DFT results

1. NiPd3Mn4 [P4/mmm, tetragonal]: MACE-MPA-0 (machine-learned potential) shear modulus (Hill average) 49.04 GPa, Young's modulus (Hill average) 132.8 GPa, elastic constant C11 187.4 GPa, elastic constant C12 124.8 GPa, elastic constant C13 143.7 GPa, elastic constant C33 168.6 GPa
2. Zn2PSe4 [I-42m, tetragonal]: SevenNet-l3i5 (machine-learned potential) (remark: without LO-TO splitting) highest zone-center phonon 225 cm-1
3. InPd [Pm-3m, cubic], (111) in-plane biaxial strain of +1%: PET-MAD-S 1.6 (machine-learned potential) volume 18 Å³/atom
4. Mg4BeSe3Te2 [Imm2, orthorhombic]: MACE-MPA-0 (machine-learned potential) shear modulus (Hill average) 18.41 GPa, Young's modulus (Hill average) 49.04 GPa, Poisson's ratio (Hill average) 0.332, longitudinal speed of sound in a polycrystal 4.504 km/s, transverse speed of sound in a polycrystal 2.261 km/s, elastic Debye temperature 249.9 K
5. Ca2AsCl [P4/mmm, tetragonal]: PET-MAD-S 1.6 (machine-learned potential) elastic constant C44 27.44 GPa, Poisson's ratio (Hill average) 0.193, longitudinal speed of sound in a polycrystal 5.375 km/s, transverse speed of sound in a polycrystal 3.316 km/s, elastic Debye temperature 368.6 K
6. zinc-blende AlP [F-43m, cubic]: DFT-LDA formation energy -0.6 eV/atom [experiment: formation enthalpy = -166.5 kJ/mol (single crystal, 298 K)]
7. full-Heusler SnFe2Ti: DFT-LDA density of states within about 0.2 eV of the Fermi level 0.255 states/eV per atom, mean Fermi velocity 1.670 10⁵ m/s
8. In2PdNi [P4/mmm], +6.75% shear strain between [001] and [100]: SCAN+rVV10 density of states within about 0.2 eV of the Fermi level 0.374 states/eV per atom, mean Fermi velocity 8.328 10⁵ m/s, energy relative to the unstrained cell 16.05 meV/atom, shear stress 4.579 GPa
9. Zn3CoN [P4/mmm], +2% uniaxial strain along [001]: DFT (PBEsol) volume 12 Å³/atom
10. NaCP [Cc, monoclinic]: DFT (PBEsol) elastic Debye temperature 227.4 K
11. CdZn2Mg2O5 [Cm, monoclinic]: MS-PBEl electron effective mass 0.24 m_e
12. Cu4MgP2 [P42/mnm, tetragonal], (001) in-plane biaxial strain of -0.8%: SevenNet-0 (machine-learned potential) lowest optical phonon at the zone centre (negative if imaginary) 70.80 cm⁻¹
13. Ru2LaSb2 [I4/mmm, tetragonal]: PET-OMat-S (machine-learned potential) lowest optical phonon at the zone centre (negative if imaginary) 85.23 cm⁻¹
14. Sc2CuAgS4 [I-42m, tetragonal]: SevenNet-l3i5 (machine-learned potential) bulk modulus 60 GPa
15. SnCdNa2S3Se [Cm, monoclinic]: HSE06 hybrid DFT mean distance from Na to its 4 nearest neighbours 2.766 Å
16. TiHf3O8 [C2/m, monoclinic]: DD-RSH-CAM computed smallest direct gap 5.454 eV